crystal	method	conduction offset (film less substrate) [eV]
PtAs<sub>2</sub> (110) with a MoSe<sub>2</sub> (0001) overlayer	r²SCAN+rVV10 with HSE06 band edges	0.591